DFT results

DFT (r2SCAN) run on Mo (Im-3m), Si-Cl pair (Si on Mo's site and Cl on Mo's site), 108-site supercell, 3.58 Å apart, on lattice sites 3.15 Å apart, sharing no host neighbours (remark: this method missed its lab check on indium's pairs in Cu and Ag; may not be converged with the k-mesh) finished: E_bind (> 0 attractive, < 0 repulsive) = -0.069 eV
PBEsol on rescaled r2SCAN geometries run on Al (#225), Ru on one Al site paired with F displaced from the center of a second, vacant Al site, separated by 4.46 Å, their lattice sites by 4.88 Å, 1 host atom adjacent to both, 3 Al around F, 108-site supercell (remark: the same calculation in r2SCAN missed its lab check on indium's pairs in Cu and Ag; may include binding to the vacancy beside F; may not be converged with the k-mesh) finished: E_bind (> 0 attractive, < 0 repulsive) = 0.009 eV